PBEsol run on tetragonal ordered Ge0.5SiSn0.5C (I-4m2, no. 119), neutral Si vacancy, 30 atoms/cell finished: N(E) within ~0.4 eV of EF = 0.153 states/eV per atom